Simulation summary

When monoclinic RbNa₄I₅ (C2/m, monoclinic) is calculated with HSE06, the unit cell dimension a is 15.66 Å, the b is 4.696 Å, the length of lattice vector c is 11.72 Å, the D_calc is 3.590 g cm⁻³, the average nearest-neighbour interatomic distance is 3.246 Å and the conventional unit cell angle β is 119.4 °.